KLaRu2O6 in P4/mmm, #123 by LAK (remark: doubtful: the run may have ended in a false, metastable or unconverged electronic or spin state) -> N(E) within ~0.2 eV of EF 0.667 states/eV per atom, largest atomic spin magnetic moment 0.011 μ_B
SrCaSb4O8 in Cm, #8 by rev-vdW-DF2 -> calculated Eg 2.78 eV